DFT results

compound  space group  method  heat of formation [eV per atom]
Ag10Au2In3Bi  #47  DFT (r2SCAN)  -0.02
Zn3InBiSe6  R3  DFT (PBEsol)  -0.49